DFT results

Formula; Space group; Theory; Net moment [μB/atom]
CN; R-3m, rhombohedral; r2SCAN+rVV10; 0.00
Co4Ir; I4/m; r2SCAN; 1.73
ZrSe2 (zirconium(IV) selenide); P-3m1, trigonal; vdW-DF-cx; 0.00
O6Sn2Zr; P-31m, trigonal; r2SCAN; 0.00
AlSe (aluminium monoselenide); P63/mmc, hexagonal; optB86b-vdW; 0.00
F48N16S15Se; Cm, monoclinic; HSE06+D3; 0.00
Ba3In5Pd6; Pmmn, orthorhombic; r2SCAN; 0.00
Ga5Mg3Sr4; P63/mmc, hexagonal; r2SCAN+rVV10; 0.00